First-principles data

KLaRu2O6 [P4/mmm]
functional: PBEsol
remark: doubtful
magnetic moment per atom: 0.06 Bohr magnetons per atom

B1 TiC, +0.75% isotropic strain within the (001) plane
functional: MEAM (force field)
frequency of the lowest Γ-point optical mode (negative values denote imaginary frequencies): 686.9 cm^-1